crystal	space group	system	functional	remark	result
wurtzite GaN	P63mc	Al on Ga's site, neutral, 1e20 defects/cm³	HSE06 (partly with r²SCAN force constants) + T-matrix and Boltzmann transport	the same calculation in r2SCAN missed its lab check	average rate of phonon scattering by defects at 1 THz 0.017 ns⁻¹; average rate of phonon scattering by defects at 1.5 THz 0.085 ns⁻¹; average rate of phonon scattering by defects at 2 THz 0.27 ns⁻¹; average rate of phonon scattering by defects at 3 THz 1.4 ns⁻¹; average rate of phonon scattering by defects at 4 THz 4.9 ns⁻¹; average rate of phonon scattering by defects at 6 THz 38 ns⁻¹
3C-SiC	F$\bar{4}$3m	substitutional Co on the C site (Co$_{\mathrm{C}}$), 1×10²⁰ cm⁻³ defects in the +1 charge state, Co displaced on relaxation into an interstitial–vacancy-like pair, without phonon–carrier scattering	HSE06 (partly with r²SCAN force constants) + T-matrix and Boltzmann transport	the same calculation in r2SCAN missed its lab check on dopants that give free carriers; the defect's scattering is probably a little low; from a small supercell, whose images affect the defect strongly; rough, as a distortion around the defect is nearly unstable	average rate of phonon scattering by defects at 2 THz 4.1 ns⁻¹; average rate of phonon scattering by defects at 3 THz 290 ns⁻¹; average rate of phonon scattering by defects at 4 THz 23 ns⁻¹; average rate of phonon scattering by defects at 6 THz 240 ns⁻¹; average rate of phonon scattering by defects at 8 THz 170 ns⁻¹; average rate of phonon scattering by defects at 12 THz 140 ns⁻¹